{"formula": "Y2Pt3AuAl4", "sg": "P-4m2, no. 115", "xc": "r2SCAN", "ħω_p (intraband, unscreened) [eV]": 4.99, "smallest principal value of unscreened ħω_p [eV]": 3.36, "lowest bulk plasmon energy [eV]": 14.91, "−ε1/ε2 at 633 nm": 0.67, "solar absorptance of an opaque sample [%]": 34, "T_lum (film thickness 10 nm) [%]": 36}
{"formula": "La9Sn3N2", "sg": "P-3m1, no. 164", "xc": "r2SCAN", "magnetic moment at the N site [Bohr magnetons]": 0.05}